Computed values

DFT-HSE06 run on B2NP (space group R3m, no. 160) finished: computed E_gap = 1.1 eV
rev-vdW-DF2 run on ilmenite-type MgGeO3 (space group R-3), Te substituting for Mg, 1 in 8 (remark: doubtful: it includes the strain energy of another functional's geometry) finished: substitutional energy = 8.9 eV
PET-OMat-S (machine-learned potential) run on GaAlB2P4 (space group Cm, no. 8), neutral antisite P on the Ga sublattice (P_Ga), 32-atom cell, from the pure elements finished: defect formation enthalpy ΔH_f = 1.9 eV
DFT-r2SCAN run on Ca2NiCuSn4 (space group Amm2, no. 38), (010) face, 10.9 Å film finished: DOS near E_F (about ±0.2 eV) = 0.420 states/eV per atom
DFT-r2SCAN run on Hg4Zn2Se3Te3 (space group Pm, no. 6), Bi-on-Te substitution (Bi_Te) (next to 4 Hg), 1 in 6 finished: lattice parameter a = 7.553 Å, unit-cell parameter b = 4.357 Å, length of lattice vector c = 10.95 Å, average of the 4 shortest interatomic distances from the doping site = 2.806 Å, volume change per atom = 0.130 %
DFT-r2SCAN run on TaNb3Co8 (space group P3m1, no. 156), neutral vacant Co site (Va_Co) (site 2 of 4), 36-atom cell, from the pure elements finished: defect formation enthalpy ΔH_f = 2.1 eV
DFT (LDA) run on Li5ReN4 (space group Pmmn, no. 59), (010) face, 13.4 Å film finished: ionization potential = 4.4 eV
DFT-r2SCAN run on CoAuIn (space group P3m1, no. 156), (11-20) face, 6.7 Å film finished: DOS near E_F (about ±0.2 eV) = 0.473 states/eV per atom, spin polarization around the Fermi energy = -44.06 %, highest spin moment of any atom = 1.934 Bohr magnetons
DFT-r2SCAN run on YNbN2O (space group Pmc2_1, no. 26) finished: cell volume per atom = 13 A^3/atom
DFT-PBEsol run on Ti4AgCu3Al4 (space group Amm2) finished: DOS near E_F (about ±0.4 eV) = 0.833 states/eV per atom, spin polarization around the Fermi energy = -4.51 %, highest spin moment of any atom = 0.894 Bohr magnetons
DFT-PBEsol run on ZnCdHg6Te8 (space group Pm, no. 6) finished: enthalpy of mixing ΔH_mix from the Pmn21 end members CdHg3Te4 and ZnHg3Te4 = 1.708 meV/atom
DFT-PBEsol run on Ag6Zn6Sn (space group C2/m, no. 12), neutral antisite Sn on the Zn sublattice (Sn_Zn) (site 2 of 2), 26-atom cell finished: DOS near E_F (about ±0.4 eV) = 0.244 states/eV per atom